Simulation summary

With r²SCAN+rVV10, we obtain for RbAsSeS$_{5}$ (#31) (face: (1 1 0)) a Wulff shape flatness of 1.06.

With r²SCAN+rVV10, we obtain for MgIn$_{2}$SnSb$_{4}$ (#121) a heat of formation of -0.20 eV/atom.

Calculations on TaFeCo (#74) with r²SCAN yield a calculated band gap of 0.00 eV.

With HSEsol, we obtain for ScZrIr$_{2}$ (#123) a calculated band gap of 0.00 eV.

Calculations on a neutral O vacancy in LuBeAlO4 (Pnma) (O-rich) with r²SCAN yield a formation energy E$_{f}$ of 7.23 eV.

With r²SCAN, we obtain for the (10-10) surface of BiSiBO5 (P31) a surface energy γ of 0.84 J/m^2.

With r²SCAN, we obtain for BaZn$_{3}$Al$_{2}$ (#65) a magnetization M of 0.00 μB/atom.

With r²SCAN, we obtain for a neutral O vacancy in BaSrPdTiO6 (F-43m) a ΔM$_{tot}$ per vacancy of 0.00 μ_B.

Calculations on a (1 1 0)-oriented surface of ordered RhIn$_{0.5}$Al$_{0.5}$ (#225) with r²SCAN+rVV10 yield a work function φ of 4.84 eV.

Calculations on CrHf2N4 (Pnma) with r²SCAN yield a calculated density of 10.63 g/cm3, an energy relative to competing phases of 151 meV/atom, an atomization energy per atom of 6.40 eV/atom and a DOS(E$_{F}$) of 0.22 per eV per atom.

Calculations on CoPd$_{2}$As$_{6}$ (#61) with r²SCAN yield a V/N of 17.3 Å3/atom.

With r²SCAN, we obtain for LaBN$_{2}$ (#2) an ε$_{elec}$ from r2SCAN of 6.26.

Calculations on a (1 0 1)-oriented surface of Y$_{2}$Nb$_{2}$O$_{7}$ (#109) with r²SCAN yield a surface energy γ of 0.80 J/m^2.

Calculations on LiMgRhSn (#216) with r²SCAN+rVV10 yield a magnetization M of 0.00 μB/atom.

With r²SCAN+rVV10, we obtain for AgMgZnAlTe$_{4}$ (#82) a calculated band gap of 2.05 eV.

Calculations on YAuO$_{2}$ (#166) with HSE06 yield a calculated smallest direct gap of 3.61 eV and a calculated band gap with SOC of 3.33 eV.

With r²SCAN+D4, we obtain for BiCd$_{2}$Br$_{2}$ (#14) a B$_{0}$ of 23 GPa.

Calculations on Li$_{2}$Pb$_{2}$TeSe$_{2}$ (#166) with HSE06 with spin-orbit coupling yield a calculated band gap of 1.00 eV.

Calculations on a (0 1 0)-oriented surface of CaIn$_{2}$SnN$_{4}$ (#31) with r²SCAN+rVV10 yield a surface energy γ of 1.51 J/m^2.

With HSE06, we obtain for SbSe$_{2}$ (#12) a calculated smallest direct gap of 1.33 eV and a calculated band gap with SOC of 1.17 eV.

With r²SCAN, we obtain for vanadium diarsenide (VAs$_{2}$) (#12) a calculated density of 6.95 g/cm3, an energy relative to competing phases of 7 meV/atom, an atomization energy per atom of 3.90 eV/atom and a DOS(E$_{F}$) of 0.13 per eV per atom.

With r²SCAN+rVV10, we obtain for wolframite-type zinc tungstate a hole self-trapping energy of 0.35 eV and an ε$_{STH}$ − ε$_{VBM}$ of 1.42 eV.

With r²SCAN+rVV10, we obtain for Ba$_{2}$CaGa$_{2}$N$_{4}$ (#52) a calculated density of 5.64 g/cm3, an energy relative to competing phases of 61 meV/atom and an atomization energy per atom of 4.34 eV/atom.

With r²SCAN+rVV10, we obtain for Al$_{2}$Si$_{7}$C$_{7}$N$_{2}$ (#156) a calculated density of 3.24 g/cm3, an energy relative to competing phases of 27 meV/atom and an atomization energy per atom of 6.42 eV/atom.